First-principles data

ZnAl2SeS3 (space group P1) / r²SCAN / nearest neighbours (Al–S): 2.26 Å / nearest neighbours (Zn–S): 2.35 Å / nearest neighbours (Al–Se): 2.38 Å
Fe3PdPt6 (space group #11) / r²SCAN / mean Bader charge (Fe): 0.87 e / mean Bader charge (Pd): 0.09 e / mean Bader charge (Pt): -0.45 e
CaCu3Al2 (space group #191) / r²SCAN / unscreened plasma energy of free electrons: 5.80 eV / least unscreened plasma energy over polarisations: 5.15 eV / lowest plasmon: 13.72 eV / plasmonic quality −ε1/ε2 at 633 nm: 0.56 / sunlight absorbed by an opaque piece: 31 % / daylight through a 10 nm film: 36 %
Mg3IrAl3Si2 (space group #189) / r²SCAN / interband ε2 (3 eV): 22 / interband ε2 (5 eV): 9.3
Ta2FeCo (space group #38) / r²SCAN / absorption of a small sphere in water (400 to 700 nm): 9.2 μm²/μm³ / absorption of a small sphere in water (700 to 1350 nm): 3.7 μm²/μm³
La6CoIn2Ga (space group R-3) / r²SCAN / energy of formation: -0.4 eV per atom
BeSeO3·H2O (space group #19) / r²SCAN / electron density of states mass: 3.1 m_e / effective density of conduction states at 300 K: 1.4e+20 per cm³ / distance to the next conduction band: 0.00 eV / hole mass: 5.2 m_e / hole density of states mass: 4.8 m_e / effective density of valence states at 300 K: 2.6e+20 per cm³
Ta4Cr2C3P3 (space group C2/c) / r²SCAN / volume: 13 Å³ per atom
Rb3Mn2H9 (space group #167) / r²SCAN / electron density of states mass: 7.9 m_e / effective density of conduction states at 300 K: 5.6e+20 per cm³ / distance to the next conduction band of its spin: 0.00 eV / hole mass: 11 m_e / hole density of states mass: 13 m_e / effective density of valence states at 300 K: 1.2e+21 per cm³
quadruple perovskite PrCu3Mn4O12 (space group Im-3) / r²SCAN+U / mean Bader basin volume (Pr): 14.3 Å³ / mean Bader basin volume (Cu): 9.4 Å³ / mean Bader basin volume (Mn): 6.8 Å³ / mean Bader basin volume (O): 10.5 Å³
ZrZnAl (space group Imma) / r²SCAN / Curie Weiss temperature: 223 K
Ag2MgP2S6 (space group #15) / r²SCAN / electron mass within layers: 0.25 m_e / electron density of states mass: 0.91 m_e / effective density of conduction states at 300 K: 2.2e+19 per cm³ / distance to the next conduction band: 0.00 eV / hole mass: 1.4 m_e / hole mass within layers: 1.0 m_e